Calculated properties

We ran optB86b-vdW on r2SCAN geometries on Pt diffusion via vacancies in zirconium disilicide in Cmcm, No. 63 (substitutional on the Zr site, bound to V_Zr, lattice parameters c < a < b, chemical-potential bounds set by elemental phases or spontaneous vacancies, no competing compounds) (remark: the same calculation in r2SCAN missed its lab check; diffusion in real samples may be far faster) and found that its Zr-rich activation energy for diffusion via equilibrium vacancies is 6.77 eV and its Si-rich activation energy for diffusion via equilibrium vacancies is 4.76 eV.
When diamond(100)-(2×1), with one H on each dimer atom, after adsorbing 15.8 O per nm² (surface unit cell of 1.01 nm²) is calculated with r2SCAN+rVV10 (remark: from a provisional projection), the mean oxygen–carbon ICOHP for newly added oxygen bonded to 1 carbon and 1 hydrogen is -12.81 eV, the mean O-C bond order ICOBI for added O bonded to 1 C and 1 H is 0.99, the mean H–O ICOHP for added O bonded to 1 C and 1 H is -8.89 eV and the average O–H bond order (ICOBI) for added O coordinated to 1 C and 1 H is 0.67.
We ran PBEsol on the band of the Ge-Si stretch of Si bonded to three Cl and Ge (mixed with the symmetric Si-Cl stretch of Cl bonded to Si; skeletal bend at Si bonded to three Cl and Ge; one mode per cell) at the reacting site after the step SiCl2(g) + Cl* → SiCl3* (at a surface Ge atom next to Ge) on Cl-covered Si(001)-2×1 (2.4 nm² cell) (remark: not checked against measurements; the product may have lower forms) and found that its surface-normal component of the infrared intensity per cell is 0.4 km/mol.
We ran r2SCAN on HSE06 geometries on the Ge<sub>Al</sub>–N<sub>O</sub> pair in α-aluminum oxide (charge -1, spin 1/2, about C1 symmetry, nucleus: O with 3 Al at 1.81 to 1.94 Å and 1 Ge at 2.20 Å, 2.2 Å from the atom with the most spin) (remark: this charge is never the stable one) and found that its ¹⁷O NQCC is 1.99 MHz and its spin-up minus spin-down electron count in the atom's Voronoi cell is 0.053 electrons.